With DFT-r2SCAN, we obtain for a dilute As dopant in D019 WCo3 (P6_3/mmc, #194) (remark: it replaces Co; with a chemical potential of 0.0 eV for the replaced atom) a ΔH_sol (elemental solute reference) of 0.37 eV.
With DFT-r2SCAN, we obtain for a dilute In solute in rock-salt TiN (Fm-3m) (remark: it replaces Ti; with a chemical potential of -2.86 eV for the replaced atom) a ΔH_sol (elemental solute reference) of 3.08 eV.
With DFT-r2SCAN, we obtain for a dilute boron dopant on a selenium site (B(Se)) in ZrSiSe (P4/nmm, #129) (remark: with a chemical potential of -1.65 eV for the replaced atom) a ΔH_sol (elemental solute reference) of 2.03 eV.
Calculations on a dilute As dopant in Ru2Si (Pnma, #62) with DFT-r2SCAN (remark: it replaces Si; with a chemical potential of -1.32 eV for the replaced atom) yield a ΔH_sol (elemental solute reference) of -0.35 eV.
With DFT-r2SCAN, we obtain for a dilute Cu solute in hexagonal Pd2Ge (P-62m) (remark: it replaces Pd; with a chemical potential of -0.73 eV for the replaced atom) a ΔH_sol (elemental solute reference) of 0.11 eV.
With DFT-r2SCAN, we obtain for a dilute Co solute in MgNi3B2 (P6422) (remark: it replaces Ni; with a chemical potential of -0.6 eV for the replaced atom) a ΔH_sol (elemental solute reference) of -0.35 eV.
Calculations on a dilute Sn solute in SrAl4 (I4/mmm) with DFT-r2SCAN (remark: it replaces Al; with a chemical potential of -0.2 eV for the replaced atom) yield a ΔH_sol (elemental solute reference) of -0.15 eV.
Calculations on a dilute Ba dopant in TiW (Fd-3m, #227) with DFT-r2SCAN (remark: it replaces W; with a chemical potential of -0.11 eV for the replaced atom) yield a ΔH_sol (elemental solute reference) of 4.87 eV.
Calculations on a dilute Sn dopant in rock-salt TaC (Fm-3m, #225) with DFT-r2SCAN (remark: it replaces Ta; with a chemical potential of -1.38 eV for the replaced atom) yield a ΔH_sol (elemental solute reference) of 3.99 eV.
With DFT-r2SCAN, we obtain for a dilute Nb dopant in ScPd2Ga (Fm-3m, #225) (remark: it replaces Sc; with a chemical potential of -1.38 eV for the replaced atom) a ΔH_sol (elemental solute reference) of 0.51 eV.
Calculations on a dilute Al dopant in C15 TaCo2 (Fd-3m, #227) with DFT-r2SCAN (remark: it replaces Ta; with a chemical potential of -0.41 eV for the replaced atom) yield a ΔH_sol (elemental solute reference) of -0.83 eV.
With DFT-r2SCAN, we obtain for a dilute As dopant in Cu6Sn5 (C2/c, #15) (remark: it replaces Sn; with a chemical potential of 0.0 eV for the replaced atom) a ΔH_sol (elemental solute reference) of 0.15 eV.
With DFT-r2SCAN, we obtain for a dilute Al dopant in V3B2 (P4/mbm, #127) (remark: it replaces V; with a chemical potential of -0.31 eV for the replaced atom) a ΔH_sol (elemental solute reference) of 0.24 eV.
With DFT-r2SCAN, we obtain for a dilute Sn dopant in Cu3AsS4 (P-43m, #215) (remark: it replaces As; with a chemical potential of -0.7 eV for the replaced atom) a ΔH_sol (elemental solute reference) of -2.02 eV.
Calculations on a dilute Sc dopant in DyFeC2 (Amm2, #38) with DFT-r2SCAN (remark: it replaces Dy; with a chemical potential of -1.29 eV for the replaced atom) yield a ΔH_sol (elemental solute reference) of -0.79 eV.
Calculations on a dilute Mn dopant in Y7Rh3 (P6_3mc, #186) with DFT-r2SCAN (remark: it replaces Y; with a chemical potential of -0.11 eV for the replaced atom) yield a ΔH_sol (elemental solute reference) of 0.60 eV.